Simulation summary

r²SCAN gives a Si dangling bond (backed by two Si and one O) with added H near the interface of SiO2 on Si0.75Ge0.25(001) strained to Si (0.8 Å deep in Si0.75Ge0.25, measured from interface 2) (remark: one site in one model; shallow levels aren't counted; a lower structure may be missing) a stable charge across the gap of Si0.75Ge0.25 of 0.00 e. TASK predicts that Sb on Si's site near the interface of pseudomorphic Si0.75Ge0.25 on Si(001) (depth 2.0 Å in Si (interface 1), site coordinated by 4 Si) (remark: one site in one model; shallow levels aren't counted) has a stable charge across the gap of Si0.75Ge0.25 of 1 e.